nitrogen-on-oxygen substitutional defect in amorphous indium-gallium-zinc oxide (In:Ga:Zn molar ratio of 2:1:3), at an O site originally bonded to Zn at 1.85 Å, Zn at 2.10 Å, In at 2.15 Å by HISS (remark: a learned potential made the glass; not checked against measurements, and a related check on crystals missed; a single hole may be bound too weakly; one site in one model) => trap depth Ec − Et (+/0) 0.83 eV, trap depth Ec − Et (0/-) 0.99 eV, trap level Et − Ev (+/0) 2.09 eV, trap level Et − Ev (0/-) 1.92 eV
N on O's site in amorphous In2O3, at an O site originally bonded to In at 2.09 Å, In at 2.14 Å, In at 2.21 Å, In at 2.27 Å by HISS (remark: a learned potential made the glass; not checked against measurements, and a related check on crystals missed; one site in one model) => trap depth Ec − Et (+/-) 0.75 eV, trap level Et − Ev (+/-) 2.25 eV